DFT results

elpasolite-type K2LiFeF6 in Fm-3m was studied in r2SCAN, quasi-harmonic to first order, where its r²SCAN orientation-averaged coefficient of linear thermal expansion at 300 K equals 32.0 ppm/°C, its mode-averaged Grüneisen parameter at 300 K calculated with the r²SCAN functional equals 1.74 and its isochoric temperature derivative of pressure at 300 K from r2SCAN equals 4.92 MPa/K.
Within r2SCAN+rVV10, ZnAlAsSe in Pmm2 is found to have a density ρ of 4.51 g/cm3 and an energy of cohesion of 3.47 eV atom⁻¹.
Ag₃Al₅Se₉ (silver aluminum selenide) in P2₁/c was studied in r2SCAN+rVV10, where its atomic volume equals 24.2 Å^3/atom.
Within r2SCAN+rVV10, the (1 1 1̄) surface of K₅Re(CN)₆ in C2/m is found to have an ionization energy of 4.19 eV.
Within r2SCAN meta-GGA, LaGaN₂ (lanthanum gallium nitride) in P3₁21 is found to have a computed E_gap of 3.03 eV.
Within r2SCAN meta-GGA, the (0001) surface of Ni₅O₄S in P6₃/mmc is found to have an E_surf of 0.89 J/m².
The (112̄0) surface of Cd₂SeS in R3m was studied in r2SCAN meta-GGA, where its E_surf equals 0.39 J/m².
CsVW₂S₆ (cesium vanadium tungsten sulfide) in P6̄2m (temperature: 300, mass of: Cs, mass: 39.1) was studied in Boltzmann equation in r2SCAN+rVV10, with Cs's mass set to 39.1, where its off-diagonal share of the phonon thermal conductivity at 300 K from r2SCAN Boltzmann transport with one atomic species assigned a different mass equals 0.56 %, its four-phonon contribution to the total scattering rate of heat-carrying phonons at 300 K with one element's mass modified (BTE, r2SCAN) equals 10.7 %, its κ-weighted median phonon MFP at 300 K with mass substitution on one element (Boltzmann transport, r2SCAN meta-GGA) equals 74.8 nm, its r2SCAN phonon thermal conductivity in the a direction at 300 K from Boltzmann transport theory with one element's mass artificially altered equals 13.10 W/m·K, its b-axis lattice thermal conductivity at 300 K (BTE, r2SCAN) with the atomic mass of one element changed equals 13.10 W/m·K and its r²SCAN Boltzmann transport lattice thermal conductivity κ_lat along c at 300 K with an artificial mass for one element equals 1.33 W/m·K.
the Sr-Zn-Al compound SrZnAl₃ in I4mm was studied in r2SCAN meta-GGA, where its atomic volume equals 21.0 Å^3/atom.
Within HSE06 hybrid DFT, Tl2SnTe5 in I4/mcm is found to have a computed minimum direct energy gap of 0.31 eV.
full-Heusler Ru₂TiSn was studied in HSE06 hybrid DFT, where its computed minimum direct energy gap equals 0.72 eV.
Within r2SCAN meta-GGA, MgSi7C7 in P3m1 is found to have a shear modulus of 177 GPa and an elastic modulus of 412 GPa.
Within r2SCAN+rVV10, KNaMg₂H₂F₄ in Cmmm is found to have a computed E_gap of 6.08 eV.
NaLaAl₄Si₄ (sodium lanthanum aluminum silicide) in P4/mmm was studied in r2SCAN meta-GGA, where its E_form equals -0.22 eV atom⁻¹.
CuSiTe₂ in C2/m was studied in r2SCAN+rVV10, where its density ρ equals 5.45 g/cm3, its decomposition energy (negative if stable) equals 91 meV atom⁻¹, its energy of cohesion equals 3.50 eV atom⁻¹ and its total density of states (TDOS) at EF equals 0.16 per eV per atom.
CaMgZn₂O₄ (calcium magnesium zinc oxide) in Pmn2₁ was studied in HSE06 hybrid DFT, where its computed E_gap equals 3.76 eV.
Zr₂Te (zirconium telluride) in Pnma (element: Te) was studied in r2SCAN, harmonic, where its RMS displacement of Te along one axis at 298 K (r2SCAN) equals 0.071 angstrom.
Within r2SCANh, BiCuSn₃Te₅ (bismuth copper tin telluride) in P3m1 is found to have an atomic volume of 31.2 Å^3/atom.
Within r2SCAN meta-GGA, the (1 0 0) surface of rock salt yttrium phosphide is found to have a WF of 4.05 eV.
Within Boltzmann equation in r2SCAN+rVV10, LaAgSe₂ (lanthanum silver selenide) in P4̄2₁m is found to have a Wigner coherence term as a fraction of the total lattice thermal conductivity at 300 K (r2SCAN, Boltzmann transport) of 18.92 %, a ratio of κL in the most conductive direction to that in the least conductive at 300 K (Boltzmann transport, r²SCAN) of 1.07, a smallest eigenvalue of the κL tensor at 300 K (r2SCAN-BTE) of 0.94 W/m·K, a mean relative phonon linewidth at 300 K (BTE, r2SCAN) of 6.59 % and a direction-averaged lattice contribution to the thermal conductivity at 300 K from Boltzmann transport theory at the r2SCAN level of 0.96 W/m·K.
TlBaLaSi3O9 in Cc was studied in r2SCAN meta-GGA, where its shear modulus equals 29 GPa and its elastic modulus equals 75 GPa.
Within r2SCAN meta-GGA, X2-Y2SiO5 in C2/c is found to have a max. principal κL (300 K, BTE, r2SCAN) of 3.95 W/m·K.
Within r2SCAN meta-GGA, the (110) surface of Rb3Au7 in Cmmm is found to have an E_surf of 0.41 J/m².
BaPbHf2(BO3)4 in R-3c was studied in r2SCAN meta-GGA, where its E_form equals -2.97 eV atom⁻¹.
Mg₂Cd₃Se₅ (magnesium cadmium selenide) in I4̄m2 was studied in r2SCAN+rVV10, where its E_form equals -1.02 eV atom⁻¹.
Within r2SCAN+rVV10, MgBe3Te4 in Pm is found to have a density ρ of 4.68 g/cm3, a decomposition energy (negative if stable) of 37 meV atom⁻¹ and an energy of cohesion of 3.49 eV atom⁻¹.
Within r2SCAN meta-GGA, LiTiNbO₅ (lithium titanium niobium oxide) in I4/m is found to have a density ρ of 3.85 g/cm3, a decomposition energy (negative if stable) of 78 meV atom⁻¹ and an energy of cohesion of 6.28 eV atom⁻¹.
CsScTe₂ (cesium scandium telluride) in R3̄m (temperature: 900, bands: hse06, carriers: electrons, doping: 19) was studied in strained cells' stresses (r2SCAN), where its longitudinal modulus used as AMSET input equals 57 GPa.
Pb₁₅Ti₁₆SnO₄₈ (lead titanium tin oxide) in P4mm was studied in r2SCAN meta-GGA, where its net magnetization equals 0.00 μB per atom.
Y4Si3H4Br4F10 in P-1 was studied in r2SCAN meta-GGA, where its E_form equals -2.67 eV atom⁻¹.
Mg₁₂Se₂S₂₁ in P3 was studied in HSE06 hybrid DFT, where its E_form equals -1.04 eV atom⁻¹.
RaTiO₃ (radium titanium oxide) in R3m was studied in r2SCAN, of the electrons alone, at long wavelengths, where its birefringence equals 0.161 and its optical refractive index equals 2.211.